low-density amorphous InGaZnO4 (5.24 g/cm³), In atom (bonded to 5 O and 1 H; to 6 O without the defect; 2.19 Å from the defect) at an O vacancy holding one H (charge -1; as H on metal; the missing O was bonded to 2 In and 1 Ga; nearest metals Ga at 1.8 Å, In at 2.2 Å, In at 2.5 Å, Ga at 3.2 Å and In at 3.5 Å) by r2SCAN meta-GGA (remark: not checked against measurements; a learned potential made the glass; metals trap two of the electrons, and in HSE06 such forms are almost never as stable as charge +1; includes a lasting rearrangement of the glass; without the cell's charged background, about 0.2 eV higher per unit of positive charge; with the core hole its sign may differ) → initial-state In 1s core-level shift (CLS) from the mean In binding energy in the defect-free film 0.12 eV, In 1s binding energy shift without final-state effects, relative to the same atom in the absence of the defect 0.34 eV
amorphous In-Ga-Zn oxide (In:Ga:Zn = 3:1:2), In atom (bonded to 5 O; 3.32 Å from the defect) at an O vacancy holding two H (charge 0; as two H on metals; the missing O was bonded to 2 In and 1 Ga; nearest metals In at 1.8 Å, Ga at 2.1 Å, In at 2.4 Å, Ga at 3.1 Å and Zn at 3.4 Å) by r2SCAN meta-GGA (remark: not checked against measurements; a learned potential made the glass; includes a lasting rearrangement of the glass; with the core hole its sign may differ) → initial-state In 1s core-level shift (CLS) from the mean In binding energy in the defect-free film 0.28 eV, In 1s binding energy shift without final-state effects, relative to the same atom in the absence of the defect -0.18 eV
amorphous In-Ga-Zn oxide (In:Ga:Zn = 2:1:1), In atom (bonded to 5 O; 2.36 Å from the defect) at an O vacancy (charge +2; the missing O was bonded to 1 In, 1 Ga and 2 Zn; nearest metals Zn at 1.9 Å, In at 2.4 Å, Zn at 2.8 Å, Ga at 2.8 Å and Ga at 3.6 Å) by r2SCAN meta-GGA (remark: not checked against measurements; a learned potential made the glass; includes a lasting rearrangement of the glass; without the cell's charged background, about 0.2 eV higher per unit of positive charge; with the core hole its sign may differ) → initial-state In 1s core-level shift (CLS) from the mean In binding energy in the defect-free film 0.55 eV, In 1s binding energy shift without final-state effects, relative to the same atom in the absence of the defect 0.25 eV
non-crystalline In–Ga–Zn oxide with [In]:[Ga]:[Zn] = 3:1:1, In atom (bonded to 5 O; to 6 O without the defect; 2.65 Å from the defect) at an O vacancy (charge +2; the missing O was bonded to 4 In; nearest metals In at 2.4 Å, Ga at 2.4 Å, In at 2.6 Å, In at 2.7 Å and In at 2.7 Å) by r2SCAN meta-GGA (remark: not checked against measurements; a learned potential made the glass; the structure isn't a minimum in HSE06; without the cell's charged background, about 0.2 eV higher per unit of positive charge; with the core hole its sign may differ) → initial-state In 1s core-level shift (CLS) from the mean In binding energy in the defect-free film 0.13 eV, In 1s binding energy shift without final-state effects, relative to the same atom in the absence of the defect 0.29 eV
glassy In2O3, In atom (bonded to 5 O; 3.88 Å from the defect) at an O vacancy holding one H (charge +1; as H on metal; the missing O was bonded to 3 In; nearest metals In at 2.2 Å, In at 2.2 Å, In at 2.3 Å, In at 3.8 Å and In at 3.8 Å) by r2SCAN meta-GGA (remark: not checked against measurements; a learned potential made the glass; without the cell's charged background, about 0.2 eV higher per unit of positive charge; with the core hole its sign may differ) → initial-state In 1s core-level shift (CLS) from the mean In binding energy in the defect-free film -0.46 eV, In 1s binding energy shift without final-state effects, relative to the same atom in the absence of the defect 0.06 eV
non-crystalline In–Ga–Zn oxide with [In]:[Ga]:[Zn] = 5:1:3, In atom (bonded to 6 O; 2.69 Å from the defect) (the higher in shift of 2 such) at interstitial H (charge +1; as a hydroxyl; nearest metals Zn at 2.2 Å, Ga at 2.5 Å, In at 2.7 Å, In at 2.7 Å and In at 2.7 Å) by r2SCAN meta-GGA (remark: not checked against measurements; a learned potential made the glass; the structure isn't a minimum in HSE06; without the cell's charged background, about 0.2 eV higher per unit of positive charge; with the core hole its sign may differ) → initial-state In 1s core-level shift (CLS) from the mean In binding energy in the defect-free film 0.48 eV, In 1s binding energy shift without final-state effects, relative to the same atom in the absence of the defect 0.10 eV